Simulation summary

Formula & Space group & Case & Functional & Remark & Calculated E_gap [eV] \\
\hline
PtLa4 & P2/m & - & hybrid DFT (HSE06) & - & 0.00 \\
PdSrSb & P63/mmc & - & HSE03+SOC & - & 0.00 \\
GaCo2Ta & Fm-3m & ε_biax = -2.4% in the (001) plane & PBEsol+DMFT & - & 0.00 \\
AuScTe2 & R-3m & - & r2SCANh & - & 1.08 \\
ordered Si0.25Ge0.75O2 & P-4 & +2.4% equibiaxial strain in (001), other strain components zero & EV93 & - & 4.53 \\
Ti2Ta3CN4 & P-6m2 & at the lattice parameters of Ta3V2CN4 & hybrid DFT (HSE06) & - & 0.00 \\
LaSc2In2N5 & Imm2 & on the lattice of YSc2In2N5 & mBEEF & - & 1.23 \\
BiYNa2Te3Se & Pm & ε_biax = -1% in the (010) plane & hybrid DFT (HSE06) & - & 2.13 \\
Li2HfN2 & P-3m1 & - & QSGW & - & 3.55 \\
In4Se5S & Cm & +2.4% uniaxial strain along [010], other dimensions held & r2SCANh & - & 1.34 \\
SbInO3 & R3c & - & r2SCAN50 & doubtful & 7.69 \\
Mo3SnS7Te & P3m1 & - & PBEsol+DMFT & - & 0.00 \\